Computed values

According to HSE06, the F(As) defect in zinc-blende GaAs (charge +1, spin 1/2, about Cs symmetry, nucleus: Ga with 3 As at 2.45 to 2.48 Å, with the most spin) (remark: this charge is never the stable one; the isotropic part lacks core polarization) has an A_iso(⁶⁹Ga) of 1507 MHz and a ⁶⁹Ga anisotropic hyperfine parameter b (A∥ = a + 2b) of 79.5 MHz.
At the r2SCAN-D4/SMD//B3LYP-D4 with no outer waters level, the aqueous conversion of [Hg(NH2OH)(H2O)5]²⁺ (distorted octahedral, singlet, ligand bound by 1 amine N, protonated at O on N) to [Hg(NH2OH)(H2O)4]²⁺ (trigonal bipyramidal, singlet, ligand bound by 1 amine N, protonated at O on N) (balanced by liquid water; ligand, in any protonation state: hydroxylamine) (remark: not checked against measurements) shows a change in standard Gibbs free energy at 25 °C of 10.5 kJ mol⁻¹.
At the r2SCAN level, the B(Hf) defect in tetragonal HfO2 (remark: this charge state isn't settled) shows a Bader charge of the B atom in charge state +3 of 2.42 e, a Bader charge of the B atom in charge state +2 of 2.44 e and a Bader charge of the B atom in charge state -1 of 2.41 e.
At the r2SCAN+rVV10 level, a gain peak (mostly the N-H stretch of NH bonded to C and two Cu) in the infrared difference spectrum (after less before, reacting groups only, field normal to the surface, 20 cm-1 line width) of the step aniline → NHPh* + H* (aniline dissociates at a bond to H) on bare Cu(111) (0.9 nm² cell) (remark: not checked against measurements; the product may have lower forms) shows an IR intensity gain per cell, expressed as a single line of equal peak height of 3.2 km/mol.